{"formula": "Ag2CdSiTeS3", "sg": "Cm", "case": "(111) surface, ending in Ag over S, from the bulk band edges", "xc": "DFT-HSE06", "conduction band minimum below the vacuum level [eV]": 4.26}